Simulation summary

- MoO$_6$Te in Pc: r2SCAN bulk modulus 80 GPa
- BeCo$_3$P$_2$Si$_2$ in R$\bar{3}$m: r2SCAN shear modulus 76 GPa, Young's modulus 200 GPa
- Ca$_2$O$_5$TiZn in Ima2: r2SCAN volume 12.4 Å³ per atom
- As$_8$SbSi$_2$Te$_6$Y in P$\bar{1}$: r2SCAN volume 32.8 Å³ per atom
- Al$_2$FeGaMn$_2$ in Pmmm: r2SCAN shear modulus 78 GPa, Young's modulus 190 GPa
- Be$_2$GdHg$_{16}$LiSe$_{20}$ in P$\bar{4}$, (210) surface plane: r²SCAN+rVV10 surface energy 0.36 J/m²
- Ni$_2$Re in Immm: r2SCAN bulk modulus 298 GPa
- BaTa2O6 in Pbam: r2SCAN formation energy -3.28 eV per atom